{"compound": "Hf₃BN₂", "space_group": "#71", "method": "Meep, on r2SCAN", "WGP extinction ratio at 365 nm [dB]": 17.4, "365 nm transmittance as a wire-grid polarizer [%]": 68}
{"compound": "BaNb₄O₆", "space_group": "#123", "method": "Meep, on r2SCAN", "WGP extinction ratio at 365 nm [dB]": 17.5, "365 nm transmittance as a wire-grid polarizer [%]": 63}
{"compound": "Ba₃Mn₂O₈", "space_group": "#166", "method": "Meep, on r2SCAN with the gap of HSE06", "WGP extinction ratio at 365 nm [dB]": 0.1, "365 nm transmittance as a wire-grid polarizer [%]": 96}
{"compound": "CuSe", "space_group": "#63", "method": "Meep, on r2SCAN", "WGP extinction ratio at 365 nm [dB]": 7.1, "365 nm transmittance as a wire-grid polarizer [%]": 77}
{"compound": "Sc₃Co₄P₄", "space_group": "#71", "method": "Meep, on r2SCAN", "WGP extinction ratio at 365 nm [dB]": 28.7, "365 nm transmittance as a wire-grid polarizer [%]": 65}
{"compound": "MgRhP", "space_group": "#62", "method": "Meep, on r2SCAN+rVV10", "WGP extinction ratio at 365 nm [dB]": 23.7, "365 nm transmittance as a wire-grid polarizer [%]": 66}
{"compound": "ordered BiTe₀.₅Se₂.₅", "space_group": "#63", "method": "Meep, on r2SCAN+D4", "WGP extinction ratio at 365 nm [dB]": 26.6, "365 nm transmittance as a wire-grid polarizer [%]": 65}
{"compound": "Sc₇Sn₃N₂", "space_group": "#139", "method": "Meep, on r2SCAN", "WGP extinction ratio at 365 nm [dB]": 27.3, "365 nm transmittance as a wire-grid polarizer [%]": 65}
{"compound": "InRuO₄", "space_group": "#13", "system": "gap: own, wavelength: 365, period: 100, width: 30, height: 150", "method": "Meep, on r2SCAN", "WGP extinction ratio at 365 nm [dB]": 14.2, "365 nm transmittance as a wire-grid polarizer [%]": 70}
{"compound": "SrSi₂", "space_group": "#191", "method": "Meep, on r2SCAN", "WGP extinction ratio at 365 nm [dB]": 23.1, "365 nm transmittance as a wire-grid polarizer [%]": 66}
{"compound": "ZnCr₅Se₈", "space_group": "#216", "method": "Meep, on r2SCAN", "WGP extinction ratio at 365 nm [dB]": 22.1, "365 nm transmittance as a wire-grid polarizer [%]": 68}